compound & space group & case & functional & result \\
\hline
ZnInGa$_2$As$_3$Te & Pmn2$_1$ & - & r2SCAN+rVV10 & mass density 5.54 g cm⁻³; E$_{compound}$ − E$_{competing}$ phases 26 meV atom⁻¹; cohesive energy of the solid 3.18 eV/atom \\
CsNi$_{12}$AlTi$_2$O$_{18}$ & C2/m & - & r2SCAN+U & weighted surface energy of the Wulff shape 0.62 J m-2; percentage area of the main crystallographic form in the equilibrium habit 62 %; equilibrium crystal shape (ECS) flatness 3.14; elongation of the Wulff shape 1.07; sphericity of the Wulff shape 0.69; formation energy ΔE$_f$ for a 5 nm crystallite -1.668 eV/atom \\
Sr$_4$LaAsSe$_4$ & P4$_2$/m & - & HSE06 hybrid DFT & calculated VBM–CBM gap 1.29 eV \\
Cs6Pb5InBr18 & P1 & (101) surface & r2SCAN+rVV10 & specific surface energy 0.23 J m-2 \\